{"formula": "La₂CuAlO₆", "sg": "R3̄", "xc": "an independent-particle absorption spectrum (r²SCAN+U)", "maximum theoretical power conversion efficiency (PCE) of a solar absorber layer 100 nm thick [%]": 24.7}
{"formula": "Ba₂CuTaO₆", "sg": "Fm3̄m", "xc": "an independent-particle absorption spectrum (r²SCAN+U)", "maximum theoretical power conversion efficiency (PCE) of a solar absorber layer 100 nm thick [%]": 24.0}
{"formula": "Ba2CuO3", "sg": "Cmcm", "xc": "an independent-particle absorption spectrum (r²SCAN+U)", "maximum theoretical power conversion efficiency (PCE) of a solar absorber layer 100 nm thick [%]": 26.1}
{"formula": "Ra₂CuO₃", "sg": "Immm", "xc": "an independent-particle absorption spectrum (r²SCAN+U)", "maximum theoretical power conversion efficiency (PCE) of a solar absorber layer 100 nm thick [%]": 25.9}
{"formula": "SrCuO₂", "sg": "Cmcm", "xc": "an independent-particle absorption spectrum (r²SCAN+U)", "maximum theoretical power conversion efficiency (PCE) of a solar absorber layer 100 nm thick [%]": 21.1}